gaseous Ru(CO)4(N2)⁺, cation of: tetracarbonyl(dinitrogen)ruthenium / ωB97M-V//ωB97X-D3(BJ) / ground state multiplicity M 2
gaseous CoH(CO)⁻, anion of: carbonylhydridocobalt / ωB97M-V//ωB97X-D3(BJ) (remark: spin-contaminated) / ground state multiplicity M 2